{"formula": "Li4AgF5", "sg": "R-3m", "xc": "PBE", "ΔE_f [eV atom⁻¹]": -2.5}
{"formula": "tetragonal CoFe7N2", "sg": "P4/mmm, No. 123", "xc": "PBE", "ΔE_f [eV atom⁻¹]": 0.0}
{"formula": "cubic P4Si3", "sg": "I-43d, No. 220", "xc": "PET-OMat-S (machine-learned potential)", "ΔE_f [eV atom⁻¹]": 0.0}
{"formula": "fluorite O2Ti", "xc": "vdW-DF-C09", "ΔE_f [eV atom⁻¹]": -3.2, "experiment": "O2Ti (rutile, P42/mnm): formation enthalpy -945 kJ/mol, or -3.26 eV/atom (298 K)"}
{"formula": "rhombohedral HfO6PbZn2", "sg": "R3, No. 146", "xc": "PBE", "ΔE_f [eV atom⁻¹]": -1.8}
{"formula": "PbCaNbSnO6", "sg": "F-43m", "xc": "rSCAN", "remark": "doubtful: it includes the strain energy of another functional's geometry", "ΔE_f [eV atom⁻¹]": -2.2}
{"formula": "orthorhombic CGeSiSn", "sg": "Pmm2, No. 25", "xc": "MACE-MPA-0 (machine-learned potential)", "remark": "doubtful: it relaxed to a cell whose proportions differ from the given one's by over 8%", "ΔE_f [eV atom⁻¹]": 0.3}
{"formula": "rhombohedral GeSi2Sn", "sg": "R3m, No. 160", "xc": "PBE", "ΔE_f [eV atom⁻¹]": 0.1}
{"formula": "monoclinic Li2NbO6Ta", "sg": "C2, No. 5", "xc": "r²SCAN", "ΔE_f [eV atom⁻¹]": -2.9}
{"formula": "PdWSe4", "sg": "P2/m", "xc": "rev-vdW-DF2", "ΔE_f [eV atom⁻¹]": -0.2}
{"formula": "cubic FeLa2S6V", "sg": "Fm-3m, No. 225", "xc": "PW91", "remark": "doubtful: it includes the strain energy of another functional's geometry", "ΔE_f [eV atom⁻¹]": -1.2}
{"formula": "trigonal Cd8S7Se", "sg": "P3m1, No. 156", "xc": "PBE+D3", "remark": "doubtful: it includes the strain energy of another functional's geometry", "ΔE_f [eV atom⁻¹]": -0.7}
{"formula": "hexagonal AsKSn", "sg": "P6_3/mmc, No. 194", "xc": "LDA", "ΔE_f [eV atom⁻¹]": -0.2}
{"formula": "rhombohedral PbTe2Zn", "sg": "R-3m, No. 166", "xc": "LDA", "ΔE_f [eV atom⁻¹]": -0.2}
{"formula": "HfNiSi4", "sg": "R-3m", "xc": "SCAN", "remark": "doubtful: it includes the strain energy of another functional's geometry", "ΔE_f [eV atom⁻¹]": -0.3}
{"formula": "tetragonal CdCo3O4", "sg": "P-4m2, No. 115", "xc": "PBE", "remark": "not the ground state", "ΔE_f [eV atom⁻¹]": -0.7}
{"formula": "orthorhombic AuCoHfLa", "sg": "Amm2, No. 38", "xc": "AM05", "remark": "doubtful: it includes the strain energy of another functional's geometry", "ΔE_f [eV atom⁻¹]": -0.3}
{"formula": "hexagonal As2Ba", "sg": "P6/mmm, No. 191", "xc": "PBEsol", "ΔE_f [eV atom⁻¹]": -0.8}
{"formula": "hexagonal GdSm", "sg": "P6_3/mmc, No. 194", "xc": "MACE-MPA-0 (machine-learned potential)", "ΔE_f [eV atom⁻¹]": 0.0}
{"formula": "orthorhombic Cu3Mn", "sg": "Cmmm, No. 65", "xc": "SevenNet-0 (machine-learned potential)", "remark": "not the ground state", "ΔE_f [eV atom⁻¹]": 0.1}
{"formula": "trigonal CoCu", "sg": "P-3m1, No. 164", "xc": "PBEsol", "remark": "doubtful: it includes the strain energy of another functional's geometry", "ΔE_f [eV atom⁻¹]": 0.1}
{"formula": "Sn5Pb3O8", "sg": "P4mm", "xc": "r²SCAN", "remark": "doubtful: it includes the strain energy of another functional's geometry", "ΔE_f [eV atom⁻¹]": -1.3}
{"formula": "cubic AsNi", "sg": "Fm-3m, No. 225", "xc": "revPBE", "ΔE_f [eV atom⁻¹]": 0.1, "experiment": "AsNi (hexagonal, P63/mmc): formation enthalpy -72 kJ/mol (298 K)"}
{"formula": "hexagonal BiTi3", "sg": "P6_3/mmc, No. 194", "xc": "WC", "remark": "doubtful: it includes the strain energy of another functional's geometry", "ΔE_f [eV atom⁻¹]": -0.1}